orthorhombic CaMnN<sub>3</sub> [Cmcm] by r2SCAN meta-GGA -> electronic DOS at the Fermi energy 0.29 per eV per atom